First-principles data

Crystal, Symmetry, Case, measured, Functional, Remark, Result
tetragonal Sr2OF2, #132, -, -, r²SCAN+rVV10, -, shear modulus G 16 GPa; Young's modulus (Y) 43 GPa
orthorhombic Sr5In2Bi6, #55, (120) surface, -, r²SCAN+rVV10, -, vacuum work function 3.52 eV
monoclinic Pt8Si2P, #12, -, -, r2SCAN meta-GGA, -, volume per atom 14.9 Å^3/atom
GeTa3Te6, Pnma, -, -, r²SCAN+rVV10, -, magnetic moment per atom 0.00 μ_B/atom
orthorhombic Fe2WO6, #60, -, -, r²SCAN+U, -, computed lowest direct bandgap 2.04 eV
zinc blende CdS, #216, -, -, r²SCAN+rVV10, -, elongation ratio of the Wulff shape 1; flatness of the equilibrium crystal habit 1; dominant facet family's share of the equilibrium crystal shape (ECS) area 97 %; weighted surface energy γ̄ (Wulff shape) 0.587 J/m2; formation energy of a 5 nm nanoparticle -0.663 eV per atom; sphericity of the Wulff shape 0.91
pyrite-type SiN2, -, arsenic atom occupying a silicon lattice site (As_Si), -, "the study of a defect (r²SCAN, against HSE06's band edges)", -, E_f(defect) at E_F = (E_V + E_C)/2 for the most favorable chemical potentials 2.66 eV
α-PbO2-type TiO2, -, -, "TiO2 (rutile, P42/mnm): mean surface energy = 2.2 J/m² (anhydrous surface)", r2SCAN meta-GGA, -, elongation ratio of the Wulff shape 1.073; flatness of the equilibrium crystal habit 1.09; dominant facet family's share of the equilibrium crystal shape (ECS) area 54 %; weighted surface energy γ̄ (Wulff shape) 1.09 J/m2; formation energy of a 5 nm nanoparticle -3.230 eV per atom; sphericity of the Wulff shape 0.94
trigonal Ga2SeS, #164, (0001) surface, -, r²SCAN+D4, -, surface energy γ 0.12 J/m2
YNiSi2, Cmcm, (131) surface, -, r2SCAN meta-GGA, "on (131), S next to Y, H to Ni, Si and Y", r²SCAN co-adsorption energy of adjacent H2S fragments -1.50 eV
tetragonal ErPt2Si2, #139, (103) surface, -, r2SCAN meta-GGA, -, surface energy γ 1.22 J/m2
orthorhombic Ag2SiSe2S, #36, -, -, r²SCAN+rVV10, -, shear modulus G 13 GPa; Young's modulus (Y) 36 GPa
orthorhombic Fe2CoB2, #65, "(010) surface, slab: large", -, RPBE, -, E_ad of Cl using RPBE -1.75 eV
tetragonal Ti2TaGe2, #127, (221) surface, -, r2SCAN meta-GGA, -, surface energy γ 1.99 J/m2
orthorhombic Li18AgTa17O36, #38, -, -, r2SCAN meta-GGA, -, volume per atom 9.6 Å^3/atom
trigonal GaGeS3, #162, -, -, G0W0 from r²SCAN (with r²SCAN's spin-orbit coupling added), -, computed minimum direct band gap (G0W0+SOC) 2.72 eV; computed G₀W₀+SOC gap difference E_g(direct) − E_g(fundamental) 0.56 eV